First-principles data

anti-K2NiF4-type Ca4P2O, (101) slab, half a plane of CaO termination above Ca, from the bulk band edges; HSE06; VBM depth below vacuum 3.00 eV